DFT results

| Compound | System | Functional | Remark | Adsorption energy, defined as E(adsorbate/surface) − E(surface) − E(free adsorbate) [eV] |
|---|---|---|---|---|
| acetylacetone (enol) adsorbed on bare wurtzite ZnO(10-10) | coverage 0.75 per nm², intact | HSE06-D3//r2SCAN+rVV10 | at best metastable, as a reacted form is lower in r2SCAN+rVV10 | -1.67 |